Computed values

Task: estimate the r²SCAN result for interstitial Mn in HfZrO4 [P-1] (an ordered alloy) (remark: this charge state isn't settled).
Answer: manganese Bader net charge at a total defect charge of +1 0.98 e

Q: What does HSE give for a substitutional S impurity complexed with a substitutional C impurity (S_Si–C_Si) in silicon-I (in its lowest form at each charge)?
A: The relaxation volume in charge state +1 with the Fermi level at the valence band maximum is -16.6 Å^3, the trace of the relaxation volume tensor for q = +1, E_F at the CBM is -19.4 Å^3, the slope of defect formation energy vs. (001) biaxial tensile strain, charge state +1, Fermi level at VBM is 128 meV/%, the rate of change of the formation energy with uniaxial-stress tensile strain along [110], q = +1, Fermi energy at the valence band edge, lowest value over orientations is -12 meV/% and the max. dE_f/dε over orientations (uniaxial stress ∥ [110], tensile ε > 0, q = +1, E_F = E_VBM) is 131 meV/%.

Task: estimate the ωB97M-V//ωB97X-D3(BJ) result for the gas-phase dissociation MnCp(CO)2(N2)⁺ → MnCp(CO)2 + N2⁺ (remark: not checked against measurements; the double hybrid and the other functionals disagree; a ground state's spin is unsure).
Answer: 0 K dissociation energy 9.83 eV

Task: estimate the r2SCAN ΔSCF on r2SCAN+rVV10 geometries result for a surface O atom (bonded to 2 La, and to Ti of the adsorbate; 0.1 Å below the adsorbate-free surface's top heavy atom) beside the adsorbed product of the step O-Ti(NMe2)3* + H2O → O-Ti(NMe2)2(OH)* + HNMe2 (earlier: Ti(NMe2)4 binds at O-H and loses NMe2 as HNMe2) on hydroxylated hexagonal La2O3(0001), with 10.0 OH per nm² (coverage 0.83 per nm²) (remark: its lab check passed, but had no case like this; one of several forms of this termination; the surface is metastable, as it has a lower form; the product may have lower forms; a little less sure, as it converged slowly).
Answer: O 1s BE (vs. E_vac of the adsorbate-free surface, one-point calibration to experiment) 533.11 eV

Task: estimate the optB88-vdW on rev-vdW-DF2 geometries result for an ordered monolayer of the alcohol C18H38O (R-OH → RO* + ½ H2, R = octadecyl) on clean RuAl(110) surface (3.19 molecules per nm², 2 per cell) (remark: not checked against measurements; r2SCAN+rVV10's magnetism here may be an artefact; noisy by about 0.05 eV).
Answer: bare-surface work function Φ_0 4.92 eV

Task: estimate the r2SCAN + Kubo-Greenwood on PBEsol geometries result for randomly distributed O interstitials in cobalt monosilicide (CoSi) [P2_13] (6.2 per 100 lattice sites, begun with parallel moments, atoms at rest, averaged over directions) (remark: not checked against measurements; unreliable and perhaps mostly an artifact, as the method gives even the perfect crystal a sizable resistivity; the host has few or slow carriers, so it may be off severalfold; this functional tends to overestimate metals' moments).
Answer: residual electrical resistivity of the up-spin subband alone (initial moments taken as spin up) 860 μΩ cm and ρ_0↓ (↓ = spin antiparallel to the starting moments) 1500 μΩ cm

Task: estimate the LAK on r2SCAN geometries result for an O atom (bonded to 1 In, 1 Ga and 2 Zn; 3.66 Å from the defect) at an O vacancy holding one H (charge +1; as H on metal; the missing O was bonded to 1 Ga and 3 Zn; nearest metals Zn at 1.9 Å, Zn at 1.9 Å, Ga at 2.4 Å, Zn at 3.0 Å and Ga at 3.4 Å) in amorphous mixed oxide of indium, gallium and zinc in the atomic proportions 1:3:2 (remark: such values missed their lab check; a learned potential made the glass).
Answer: ¹⁷O QCC (C_Q) 1.49 MHz

Task: estimate the r2SCAN+rVV10 result for a surface O atom (bonded to H and Ga, and to Ga of the adsorbate; donating an H bond to O; 1.7 Å below the adsorbate-free surface's top heavy atom) beside the adsorbed product of the step O-Ga(NMe2)2* + H2O → O-Ga(NMe2)(OH)* + HNMe2 (earlier: Ga(NMe2)3 monomer binds at O-H and loses NMe2 as HNMe2) on a-InGaZnO4 with OH coverage of 6.9 nm⁻² (coverage 0.86 per nm²) (remark: one small patch, and a learned potential made the glass; the surface is metastable, as it has a lower form; the product may have lower forms).
Answer: d_O-H 0.97 Å, d_O-Ga 2.05 Å, length of the O-Ga bond to the adsorbed species 1.88 Å and r(H···O) as hydrogen-bond donor 1.86 Å

Task: estimate the r2SCAN+rVV10 result for fluorinated anatase TiO2(001), with 4.7 terminal F per nm², after replacing 3.1 O per nm² by 2 F each (1.28 nm² cell) (remark: a rebuilt layer, which a real surface needn't reach).
Answer: change in the vacuum level from the unmodified surface, with potentials aligned deep in the slab 0.25 eV

Task: estimate the r²SCAN result for O_i point defect near the interface of a-HfO2 on a-In2O3 (2.5 Å into the amorphous HfO2 from interface 1, bonded to 2 Hf + 1 O at charge +2, bonded to 3 Hf at charge -2) (remark: one site in one model; includes a wider rearrangement of the stack; the defect moves or rebonds away from this site; not converged with the cell's size; its depth differs with its charge; the same calculation in HSE06 missed its lab check).
Answer: spacing of the (q/q−1) and (q+1/q) charge transition levels, U_eff = ε(q/q−1) − ε(q+1/q), at q = -1 -1.16 eV

Task: estimate the HSE result for Hf incorporated on the Ga sublattice complexed with Ca incorporated on the Ga sublattice (Hf_Ga–Ca_Ga) in β-gallium oxide (charge +1, spin 1/2, on the Ga site with 6 O at a mean 2.00 Å and the Ga site with 6 O at a mean 2.00 Å, about C1 symmetry, nucleus: Ga with 6 O at 1.94 to 2.08 Å, 4.35 Å from the atom with the most spin) (remark: the isotropic part lacks core polarization).
Answer: principal value of A(⁶⁹Ga) closest to zero -7.97 MHz, ⁶⁹Ga principal hyperfine coupling constant (second largest in magnitude) -10.2 MHz and largest-magnitude principal value of the ⁶⁹Ga hyperfine tensor -10.5 MHz

Q: What does RPBE ΔSCF on r2SCAN+rVV10 geometries give for a Ti atom (in C6H18N3Ti; bonded to 3 N, and to 3 Pt of the surface) of the adsorbed product of the step Ti(NMe2)4 → Ti(NMe2)3* + NMe2* on pristine Pt(111) (coverage 0.94 per nm²) (remark: its lab check passed, but had no case like this; the program warned about the relaxation's electronic state; its calibration, in a metal, may not carry over; the product may have lower forms; less sure for a transition metal in a compound)?
A: The binding energy of the Ti 2p3/2 photoemission line (zero at the Fermi level, calibrated using one measured line) is 454.92 eV.